Computed values

Task: estimate the hybrid DFT (HSE06) result for silicon at an interstitial site in C-type Sc2O3.
Answer: nearest-neighbor Si-O distance (charge state +4) 1.61 Å, nearest-neighbor Si-O distance (charge state +2) 1.69 Å, nearest-neighbor Si-O distance (charge state 0) 1.69 Å and nearest-neighbor Si-O distance (charge state -2) 1.70 Å

Task: estimate the DFT (r2SCAN) result for Cl substituting for Al at the Σ3 (111)[1-10] symmetric tilt grain boundary in RuAl with the CsCl structure (solute at its minimum-energy site, area per solute 0.62 nm²).
Answer: nearest Ru neighbor distance of the Cl solute 2.34 Å, nearest Al neighbor distance of the Cl solute 3.06 Å, Bader charge on the Cl solute atom -0.54 e, Hirshfeld-partitioned magnetic moment of solute Cl 0.00 Bohr magnetons and V_Voronoi of the Cl solute 14.1 Å³

Q: What does ωB97X-D3(BJ) give for the reactant complex of the gas-phase abstraction Ru(cymene)(tmm) + OH → Ru(cyclo[C(C(CH3)2)CHCHC(CH3)CHCH])(tmm) + H2O (doublet; cymene: p-cymene, tmm: trimethylenemethane)?
A: The scissile C–H bond distance is 1.10 Å, the MBO of the C–H bond that breaks in the reaction is 0.93, the r_O–H (bond formed during the reaction) is 4.24 Å and the MBO of the O–H bond that forms in the reaction is 0.00.

Q: What does scalar-relativistic Hartree-Fock give for the ruthenium–tellurium neutral-atom pair in isolation (zero of energy at infinitely separated atoms, lowest electronic state obtained) (remark: not checked against measurements)?
A: The V(r = 1.4 Å) is 51.71 eV, the V(r = 1.5 Å) is 33.74 eV, the V(r = 1.6 Å) is 21.91 eV, the V(r = 1.8 Å) is 8.862 eV, the V(r = 2 Å) is 2.988 eV and the V(r = 2.2 Å) is 0.519 eV.